Tl$_{2}$Cd$_{3}$Se$_{4}$ (space group Pnma, no. 62)
functional: r2SCAN+rVV10
total magnetic moment per atom: 0.00 μB per atom

thorium ditelluride (space group I4$_{1}$/amd, no. 141)
functional: r2SCAN+rVV10
total magnetic moment per atom: 0.00 μB per atom

CuAl2AsN4 (space group I-4)
functional: r2SCANh
total magnetic moment per atom: 0.00 μB per atom

Mg$_{3}$SiS$_{4}$Br$_{2}$ (space group P$\bar{1}$, no. 2)
functional: r2SCAN meta-GGA
total magnetic moment per atom: 0.00 μB per atom

Re2MnB2 (space group Immm)
functional: r2SCAN meta-GGA
remark: the magnetic order is undecided
total magnetic moment per atom: 0.31 μB per atom

K$_{3}$Cu$_{3}$Sb$_{2}$ (space group R$\bar{3}$m, no. 166)
functional: HSE06 hybrid DFT
total magnetic moment per atom: 0.00 μB per atom

TmMn$_{6}$Fe$_{6}$ (space group Cm, no. 8)
functional: r2SCAN meta-GGA
remark: 4f moments left out
total magnetic moment per atom: 0.99 μB per atom

LiInSi2O6 (space group Cc)
functional: r2SCAN meta-GGA
total magnetic moment per atom: 0.00 μB per atom

RbInGa$_{2}$ (space group C2, no. 5)
functional: r2SCAN meta-GGA
total magnetic moment per atom: 0.00 μB per atom

TiAuIn (space group P$\bar{6}$2m, no. 189)
functional: r2SCAN meta-GGA
remark: the magnetic order is undecided
total magnetic moment per atom: 0.41 μB per atom

TiMoCl$_{6}$ (space group P312, no. 149)
functional: r2SCAN+U+rVV10
total magnetic moment per atom: 0.00 μB per atom

Cs3AgF6 (space group I4/mmm)
functional: r2SCAN+rVV10
total magnetic moment per atom: 0.00 μB per atom

RbCdAs (space group P$\bar{6}$m2, no. 187)
functional: r2SCAN meta-GGA
total magnetic moment per atom: 0.00 μB per atom

BaTa$_{2}$Se$_{4}$ (space group Cmm2, no. 35)
functional: r2SCAN+rVV10
total magnetic moment per atom: 0.00 μB per atom

potassium hexafluoropalladate(IV) (space group P$\bar{3}$m1, no. 164)
functional: r2SCANh
total magnetic moment per atom: 0.00 μB per atom

Y8Th3Co6Cd2 (space group Cm)
functional: r2SCAN meta-GGA
total magnetic moment per atom: 0.04 μB per atom

ScBeSi$_{2}$ (space group P4/nmm, no. 129)
functional: DFT (PBE)
total magnetic moment per atom: 0.00 μB per atom

Ni$_{5}$O$_{6}$ (space group C2/m, no. 12)
functional: r2SCAN meta-GGA
total magnetic moment per atom: 0.00 μB per atom

ScAlSi2O7 (space group C2)
functional: r2SCAN meta-GGA
total magnetic moment per atom: 0.00 μB per atom

Ni$_{2}$(PO$_{4}$)F (space group I4$_{1}$/amd, no. 141)
functional: r2SCAN+U
total magnetic moment per atom: 0.00 μB per atom

MnBe$_{5}$ (space group F$\bar{4}$3m, no. 216)
functional: r2SCAN meta-GGA
total magnetic moment per atom: 0.51 μB per atom

AlSbTe (space group Pmc21)
functional: r2SCANh
total magnetic moment per atom: 0.00 μB per atom

C5H2N3Cl (space group P1)
functional: PBE+D3
total magnetic moment per atom: 0.00 μB per atom

PtS2 (space group Fd-3m)
functional: r2SCAN+rVV10
total magnetic moment per atom: 0.00 μB per atom

MnTiO$_{4}$ (space group P2$_{1}$/m, no. 11)
functional: r2SCAN+U
total magnetic moment per atom: 0.00 μB per atom

CsMnBi (space group P4/nmm, no. 129)
functional: r2SCAN+rVV10
total magnetic moment per atom: 0.00 μB per atom

PdPtS$_{2}$ (space group P$\bar{4}$m2, no. 115)
functional: r2SCAN meta-GGA
total magnetic moment per atom: 0.00 μB per atom

Mn2Ni2AsP (space group P-4m2)
functional: r2SCAN meta-GGA
total magnetic moment per atom: 1.33 μB per atom

CsPbSb (space group C2/m)
functional: r2SCAN+rVV10
total magnetic moment per atom: 0.00 μB per atom

CaHg$_{2}$Cl$_{6}$ (space group Pnnm, no. 58)
functional: r2SCAN+rVV10
total magnetic moment per atom: 0.00 μB per atom

K$_{2}$NaZn$_{3}$P$_{3}$ (space group P$\bar{6}$m2, no. 187)
functional: HSE06 hybrid DFT
total magnetic moment per atom: 0.00 μB per atom

AlNbWO7 (space group R3)
functional: r2SCAN meta-GGA
total magnetic moment per atom: 0.00 μB per atom